First-principles data

formula & case & theory & remark & E_seg at the most favorable segregation site, relative to a substitutional site in bulk Cu (negative if bound) [eV] \\
\hline
Zn impurity at the Sigma 11 (113) symmetric tilt boundary about [1-10] in fcc Cu & area per solute atom of 0.85 nm² & r²SCAN & this method missed its lab check & -0.08 \\